Computed values

Task: estimate the rev-vdW-DF2 result for SiF₄ adsorbed on Ru/Si-terminated CsCl-type RuSi(110) precovered with 3.1 Cl per nm² (in-plane cell area 0.97 nm²).
Answer: longest F-Si bond length within the adsorbate 1.58 Å